| compound | symmetry | functional | E_form [eV atom⁻¹] |
|---|---|---|---|
| Mg1 Tl1 Y1 | P6̄2m, #189 | r²SCAN | -0.47 |
| Ba4 Br1 C4 Cl1 | C2, #5 | vdW-DF-cx | -0.93 |